Simulation summary

At the LAK on r2SCAN geometries level, heavily Zn-doped GaAlAs2 (P-4m2) with 3.12% substitution on the Al sublattice (3.4×10²⁰ cm⁻³) (non-SOC calculation, ordered alloy host at its undoped r2SCAN lattice constants, periodic neutral impurity array) (remark: the same calculation in HSE06 missed its lab check) shows a rise of the absorption edge of 0.094 eV, an optical effective mass of the holes of 0.507 m_e and a unscreened plasma energy of 0.965 eV.
At the DFT (r2SCAN) level, Cd-substituted GaAlAs2 (P-4m2, 12.5% of the Al sublattice, dopant concentration 1.4×10²¹ cm⁻³) (non-SOC calculation, ordered alloy host at its undoped r2SCAN lattice constants, periodic neutral impurity array) (remark: the same calculation in HSE06 missed its lab check) shows a rise of the absorption edge (undoped host with as many holes in rigid bands) of 0.392 eV, an optical effective mass (undoped host with as many holes in rigid bands) of 0.510 m_e and a unscreened plasma energy (undoped host with as many holes in rigid bands) of 1.92 eV.